Calculated properties

## Co₆Sn₂B (Fm-3m, #225)
DFT (r2SCAN) results
ΔEf: 0.09 eV atom⁻¹